First-principles data

Task: estimate the DFT (PBEsol) result for Ti_{Nb}^0 in Ti3TaNb2Ru6 [P-3m1, no. 164] (36-atom host supercell, chemical potentials taken from the elemental phases).
Answer: defect formation energy -1.28 eV

Q: What does DFT (PBEsol) give for the (110) facet of VGeO4 [I41md, no. 109] (8.9 Å thick)?
A: The E_surf is 0.86 J/m².

Q: What does DFT (PBEsol) give for In2Al3P4As [Imm2, no. 44]?
A: The cell volume per atom is 22.7 Å3/atom.

Q: What does HSE06 hybrid DFT give for the (001) surface of NbGe [P213] (15.3 Å film)?
A: The near-Fermi-level density of states (DOS, window half-width ≈ 0.2 eV) is 0.337 states/eV per atom.

Task: estimate the rSCAN result for V_{Zr}^0 (site 3 of 4) in ScZr9In2 [P4/mmm, no. 123] (24-atom host supercell, chemical potentials taken from the elemental phases) (remark: doubtful: it includes the strain energy of another functional's geometry).
Answer: defect formation energy 1.79 eV

Q: What does optB88-vdW give for Pb_{As} (site 3 of 3) in Ca2NbNi3As4 [C222, no. 21] (sublattice concentration 1/12)?
A: The near-Fermi-level density of states (DOS, window half-width ≈ 0.4 eV) is 0.500 states/eV per atom.

Task: estimate the r2SCAN meta-GGA result for Nb2FePd [P4/mmm, no. 123].
Answer: E_form -0.05 eV per atom

Task: estimate the DFT (PBEsol) result for H_{i}^0 in Ba3PdSn3 [P-1, no. 2] (28-atom simulation cell).
Answer: maximum host-atom displacement 0.220 Å

Q: What does DFT (PBEsol) give for Ir_{Co} (site 2 of 2) in Co3Pd5 [P4/mmm, no. 123] (16.7% Ir substitution)?
A: The unit-cell edge length a is 2.674 Å, the c is 14.96 Å, the mean dopant-site bond length (CN = 12) is 2.672 Å and the atomic volume change ΔΩ/Ω0 is 1.621 %.

Task: estimate the rVV10 result for a two-dimensional structure of indium(III) sulfide [Pbam, no. 55] (N = 2 layers).
Answer: ionisation energy 6.43 eV

Q: What does r2SCAN meta-GGA give for V_{Al}^0 in AgAl [P-3, no. 147] (36-atom simulation cell)?
A: The mean radial displacement of the defect's first coordination shell (positive outward) is -0.051 Å and the maximum host-atom displacement is 0.156 Å.

Q: What does r2SCAN meta-GGA give for V_{Te}^0 (5-fold site) in scandium(III) telluride [P-1, no. 2] (30-atom simulation cell) (remark: doubtful: the moment doesn't fit the electron count, so bands are partly filled on this k-mesh)?
A: The total spin magnetic moment of the cell is 1.167 μB and the maximum spin magnetic moment on a single atom is 0.152 μB.

Q: What does r2SCAN meta-GGA give for the (100) facet of Cs2CdGeTe4 [I-42m, no. 121] (9.0 Å thick)?
A: The ionisation energy is 5.34 eV.

Q: What does r2SCAN meta-GGA give for V_{Si}^0 in Ru5Si3 [P63/mcm, no. 193] (32-atom simulation cell)?
A: The near-Fermi-level density of states (DOS, window half-width ≈ 0.4 eV) is 0.679 states/eV per atom.

Task: estimate the DFT (PBEsol) result for Cr_{Ti} in HfZr2TiN4 [P-6m2, no. 187] (sublattice concentration 1/4).
Answer: near-Fermi-level density of states (DOS, window half-width ≈ 0.4 eV) 0.335 states/eV per atom, spin polarisation in the vicinity of the Fermi level 9.17 %, total spin magnetic moment of the cell 1.303 μB and maximum spin magnetic moment on a single atom 1.339 μB

Task: estimate the DFT (PBEsol) result for the (100) facet of BaGaSbF [P4/nmm, no. 129] (4.8 Å thick) (remark: doubtful).
Answer: near-Fermi-level density of states (DOS, window half-width ≈ 0.2 eV) 0.624 states/eV per atom

Task: estimate the DFT-LDA result for Ge substituting for Bi (site 3 of 4) in BiBr [P-1] (1 in 16) (remark: doubtful: it includes the strain energy of another functional's geometry).
Answer: substitution energy 1.23 eV

Task: estimate the r2SCAN meta-GGA result for Pd_{Ni} in D011 nickel trialuminide (sublattice concentration 1/8).
Answer: near-Fermi-level density of states (DOS, window half-width ≈ 0.4 eV) 0.268 states/eV per atom

Task: estimate the r2SCAN meta-GGA result for the (110) facet of Hf4MnFe3 [P4/mmm, no. 123] (11.0 Å thick).
Answer: magnetic moment 0.48 μ_B/atom

Q: What does AM05 give for Ta_{Zr} (6-fold site) in Sc2Zr3C4 [C2/m, no. 12] (sublattice concentration 1/9)?
A: The near-Fermi-level density of states (DOS, window half-width ≈ 0.4 eV) is 0.375 states/eV per atom.

Task: estimate the HSE06 hybrid DFT result for a (001) slab of La3RhSe2 (ca. 9 Å thick, in the ordered crystal's own setting, outermost Se sites occupied by Te).
Answer: near-Fermi-level density of states (DOS, window half-width ≈ 0.2 eV) 0.764 states/eV per atom

Task: estimate the r2SCAN meta-GGA result for Bi substituting for Ti in Ti6O [C2/m] (1 in 24).
Answer: unit-cell edge length a 5.050 Å, lattice parameter b 9.052 Å, c 4.761 Å, mean shortest interatomic distance from the doping site 2.633 Å and atomic volume change ΔΩ/Ω0 2.045 %

Task: estimate the HSE06 hybrid DFT result for zirconium monogermanide [Pnma, no. 62] (remark: doubtful: it includes the strain energy of another functional's geometry).
Answer: E_form -0.92 eV per atom

Task: estimate the r2SCAN+SOC result for BaCaGa2Si2 [P63/mmc, no. 194].
Answer: near-Fermi-level density of states (DOS, window half-width ≈ 0.4 eV) 0.366 states/eV per atom